DFT results

According to HISS, rock-salt InAs (+2% biaxial strain in the (001) plane, other dimensions held) has a density of states within about 0.2 eV of the Fermi energy of 0.483 states/eV per atom, an avg. Fermi velocity v$_F$ of 8.718 10⁵ m/s, an E$_{strain}$ of 9.879 meV per atom and a mean in-plane normal stress in the tension-positive convention of 3.408 GPa. According to r2SCAN, W2Ru5Ag (Amm2) has a density of states within about 0.2 eV of the Fermi energy of 0.739 states/eV per atom. At the LDA level, Ba$_3$La (Cmmm, orthorhombic) (on the lattice of Ba3Sr) shows a density of states within about 0.2 eV of the Fermi energy of 1.542 states/eV per atom and an avg. Fermi velocity v$_F$ of 2.221 10⁵ m/s. According to r2SCAN, Zn$_2$GaAl$_2$ (P$\bar{3}$m1, trigonal) has a density of states within about 0.2 eV of the Fermi energy of 0.357 states/eV per atom, an unscreened plasma energy averaged over polarisation directions of 9.406 eV, a free-carrier plasma energy in the ab plane of 8.613 eV, an intraband plasma energy for polarisation parallel to the c axis of 10.82 eV, a ⟨ρλ⟩ (orientational average) of 7.533 10⁻¹⁶ Ω m² and an in-plane ρ$_0$ × λ (⊥ c) of 8.629 10⁻¹⁶ Ω m². According to HSE03, Sn$_2$Ge$_5$Si (R3m, rhombohedral) has a density of states within about 0.2 eV of the Fermi energy of 0.092 states/eV per atom. According to rVV10, Hf$_2$TaSe$_4$Te$_2$ (C2/m, monoclinic) (remark: doubtful) has a density of states within about 0.2 eV of the Fermi energy of 0.407 states/eV per atom. According to PBEsol+SOC, CeAg₂Cd (Fm3̄m, cubic) (on the lattice of CeAg2In) has a density of states within about 0.2 eV of the Fermi energy of 2.354 states/eV per atom, a largest local spin magnetic moment μ$_{spin}$ of 0.539 Bohr magnetons and a largest orbital moment magnitude on any atom of 0.621 Bohr magnetons. According to HSE06, V4Pt (R-3m) has a density of states within about 0.2 eV of the Fermi energy of 0.601 states/eV per atom. At the PBEsol+SOC level, GaSe (Fm-3m) shows a density of states within about 0.2 eV of the Fermi energy of 0.415 states/eV per atom and an avg. Fermi velocity v$_F$ of 9.867 10⁵ m/s. At the LDA level, PtMoTe$_4$ (P$\bar{6}$m2, hexagonal) shows a density of states within about 0.2 eV of the Fermi energy of 0.398 states/eV per atom, a G$_{Hill}$ of 29.68 GPa, a polycrystalline Young's modulus (Hill) of 74.50 GPa, an elastic constant C$_{11}$ of 107.2 GPa, an elastic constant C$_{12}$ of 37.64 GPa and an elastic constant C$_{13}$ of 32.46 GPa. According to LAK, CaLu2Ru (P4/mmm) (on the lattice of CaY2Ru) has a density of states within about 0.2 eV of the Fermi energy of 0.554 states/eV per atom. At the HISS level, In$_4$AuSb$_5$ (R3m, rhombohedral) shows a density of states within about 0.2 eV of the Fermi energy of 0.312 states/eV per atom. At the BEEF-vdW level, La$_2$CoSi (R3m, rhombohedral) shows a density of states within about 0.2 eV of the Fermi energy of 1.081 states/eV per atom and an avg. Fermi velocity v$_F$ of 2.146 10⁵ m/s. At the N12 level, CaAuSi$_3$ (I4mm, tetragonal) (on the lattice of CaCuSi3) shows a density of states within about 0.2 eV of the Fermi energy of 0.241 states/eV per atom. At the LDA level, InAl$_3$N$_3$As (R3m, rhombohedral) shows a density of states within about 0.2 eV of the Fermi energy of 0.147 states/eV per atom. At the r2SCAN level, TiNi3 (Pm-3m) (on the lattice of TiIr3) (remark: doubtful: the average over energy may be far from the value at the Fermi level itself, and can even change the other way) shows a density of states within about 0.2 eV of the Fermi energy of 0.776 states/eV per atom and an avg. Fermi velocity v$_F$ of 1.333 10⁵ m/s. According to revTPSS, A15 Ti$_3$Pt has a density of states within about 0.2 eV of the Fermi energy of 1.245 states/eV per atom. According to LDA, LaAl$_2$SiSn (P3m1, trigonal) has a density of states within about 0.2 eV of the Fermi energy of 0.399 states/eV per atom. At the LDA level, Co$_2$ZrGe$_2$ (I4/mmm, tetragonal) (+0.8% biaxial strain in the (110) plane) shows a density of states within about 0.2 eV of the Fermi energy of 0.601 states/eV per atom, an E$_{strain}$ of 2.022 meV per atom and a mean in-plane normal stress in the tension-positive convention of 2.915 GPa. At the LAK level, ScZrAl$_4$ (F$\bar{4}$3m, cubic) shows a density of states within about 0.2 eV of the Fermi energy of 0.345 states/eV per atom. According to SOGGA, Ca$_2$Mn$_4$PbGe$_3$ (Amm2, orthorhombic) (on the lattice of Ba2Mn4PbGe3) has a density of states within about 0.2 eV of the Fermi energy of 0.595 states/eV per atom, a spin polarization ratio near the Fermi energy of -18.27 % and a largest local spin magnetic moment μ$_{spin}$ of 2.488 Bohr magnetons. At the PBEsol+D3(BJ) level, CuAgGaBO4 (I-4) shows a density of states within about 0.2 eV of the Fermi energy of 0.505 states/eV per atom. At the SCAN level, MoFe$_3$Si$_2$ (P4/mmm, tetragonal) (+1.6% uniaxial strain along [001]) shows a density of states within about 0.2 eV of the Fermi energy of 0.431 states/eV per atom. At the vdW-DF-cx level, Au$_4$Al$_3$ (I4/mmm, tetragonal) (+3.6% shear strain between [110] and [001]) shows a density of states within about 0.2 eV of the Fermi energy of 0.167 states/eV per atom. At the HSE12s+SOC level, YNi$_3$Cu$_2$ (P6/mmm, hexagonal) (+0.75% biaxial strain in the (0001) plane) shows a density of states within about 0.2 eV of the Fermi energy of 0.412 states/eV per atom, an E$_{strain}$ of 1.074 meV per atom and a mean in-plane normal stress in the tension-positive convention of 1.706 GPa. At the HSE06 level, Si$_2$GeAl (Cm, monoclinic) (on the lattice of Si2GeSn) shows a density of states within about 0.2 eV of the Fermi energy of 0.282 states/eV per atom and an avg. Fermi velocity v$_F$ of 8.791 10⁵ m/s. At the HSE06 level, C54 TiSi$_2$ (+2.4% uniaxial strain along [001]) shows a density of states within about 0.2 eV of the Fermi energy of 0.305 states/eV per atom. According to r2SCAN, Hf$_2$CrMn$_3$ (R$\bar{3}$m, rhombohedral) (+0.75% uniaxial strain along [1-100]) (remark: doubtful) has a density of states within about 0.2 eV of the Fermi energy of 0.627 states/eV per atom, a spin polarization ratio near the Fermi energy of 1.47 %, a largest local spin magnetic moment μ$_{spin}$ of 2.780 Bohr magnetons, an E$_{strain}$ of 0.637 meV per atom and a uniaxial tensile stress (negative in compression) of 1.621 GPa. According to WC, Re2CoZn (P4mm) has a density of states within about 0.2 eV of the Fermi energy of 0.770 states/eV per atom, an avg. Fermi velocity v$_F$ of 2.781 10⁵ m/s, a spin polarization ratio near the Fermi energy of 2.00 % and a largest local spin magnetic moment μ$_{spin}$ of 0.857 Bohr magnetons. At the PBEsol level, TaPd$_6$Sb (P4/mmm, tetragonal) shows a density of states within about 0.2 eV of the Fermi energy of 0.508 states/eV per atom, a G$_{Hill}$ of 73.13 GPa, a polycrystalline Young's modulus (Hill) of 195.3 GPa, an elastic constant C$_{11}$ of 279.3 GPa, an elastic constant C$_{12}$ of 135.8 GPa and an elastic constant C$_{13}$ of 166.4 GPa. At the HSE12s level, MgY2Ag (Fm-3m) shows a density of states within about 0.2 eV of the Fermi energy of 0.751 states/eV per atom and an avg. Fermi velocity v$_F$ of 4.687 10⁵ m/s. At the MGGAC level, Mo$_3$WN$_4$ (P$\bar{6}$m2, hexagonal) (+1.6% uniaxial strain along [11-20], other dimensions held) shows a density of states within about 0.2 eV of the Fermi energy of 0.526 states/eV per atom.